DFT results

When a Pd substitutional on Zr in m-O2Zr (net spin 0 μB at charge -2 and 1 μB at charge -3) is calculated with DD-r²SCAN (remark: the host also self-traps holes; such values missed their lab check), the vertical transition energy for radiative hole capture, initial charge state -3 is 3.12 eV and the vertical photoionisation energy for hole release from charge state -2 is 5.78 eV.
We ran DD-r²SCAN on Co on Ti's site in anatase TiO2 in I41/amd (net spin 3 μB at charge 0 and 4 μB at charge -1, in a metastable form at charge 0) (remark: the same atoms are lower as another defect; a lower electronic state was found; the host also self-traps holes; such values missed their lab check) and found that its vertical transition energy for radiative hole capture, initial charge state -1 is 0.09 eV and its vertical photoionisation energy for hole release from charge state 0 is 2.14 eV.
When Ni at an interstitial site in m-HfO2 (net spin 1 μB at charge -1 and 0 μB at charge -2) is calculated with DD-r²SCAN (remark: one charge is never the lowest (negative U); a lower electronic state was found; the host also self-traps holes; such values missed their lab check), the vertical transition energy for radiative hole capture, initial charge state -2 is 3.81 eV.
We ran DD-r²SCAN on Na on Ga's site in β-Ga2O3 in C2/m (on the Ga site with 6 O neighbours at a mean 2.00 Å, net spin 1 μB at charge -1 and 0 μB at charge -2) (remark: the host also self-traps holes; such values missed their lab check) and found that its vertical transition energy for radiative hole capture, initial charge state -2 is 0.97 eV and its vertical photoionisation energy for hole release from charge state -1 is 3.65 eV.
We ran HSE06 on the vacancy–Mg complex (V_N–Mg_Ga) in wurtzite GaN in P6_3mc, hexagonal (net spin 1 μB at charge +1 and 0 μB at charge 0) (remark: one charge is never the lowest (negative U); such energies were too low in their lab check) and found that its vertical emission energy for radiative electron capture at charge state +1 is 1.46 eV and its vertical photoionisation energy for hole release from charge state +1 is 1.75 eV.
We ran HSE06 on Mo at an interstitial site in sapphire (Al2O3) (net spin 1 μB at charge -1 and 0 μB at charge -2) (remark: one charge is never the lowest (negative U); such energies were too low in their lab check) and found that its vertical emission energy for radiative electron capture at charge state -1 is 0.34 eV, its vertical photoionisation energy for electron release from charge state -2 is 2.49 eV, its vertical transition energy for radiative hole capture, initial charge state -2 is 5.63 eV and its vertical photoionisation energy for hole release from charge state -1 is 7.78 eV.
When the vacancy–C complex (V_O–C_O) in α-quartz O2Si (net spin 1 μB at charge +1 and 2 μB at charge 0) is calculated with HISS (remark: the spin is unsure; a lower electronic state was found; such values missed their lab check), the vertical emission energy for radiative electron capture at charge state +1 is 1.44 eV, the vertical photoionisation energy for electron release from charge state 0 is 6.87 eV, the vertical transition energy for radiative hole capture, initial charge state 0 is 2.10 eV and the vertical photoionisation energy for hole release from charge state +1 is 7.53 eV.
We ran HSE06 on the vacancy–N complex (V_C–N_C) in 4H-CSi (on the hexagonal site of C and the quasi-cubic site of C, net spin 0 μB at charge +3 and 1 μB at charge +2, in a metastable form at charge +2) (remark: the pair isn't bound at some charges; such energies were too low in their lab check) and found that its vertical emission energy for radiative electron capture at charge state +3 is 1.41 eV, its vertical photoionisation energy for electron release from charge state +2 is 2.60 eV, its vertical transition energy for radiative hole capture, initial charge state +2 is 0.54 eV and its vertical photoionisation energy for hole release from charge state +3 is 1.73 eV.
We ran HSE06 on an Au substitutional on Hf in ordered Hf0.5Zr0.5O2 in Pc, monoclinic (net spin 0 μB at charge -3 and 1 μB at charge -4) (remark: it has rearranged away from the named sites; one charge is never the lowest (negative U); the host also self-traps holes; such energies were too low in their lab check) and found that its vertical transition energy for radiative hole capture, initial charge state -4 is 3.76 eV.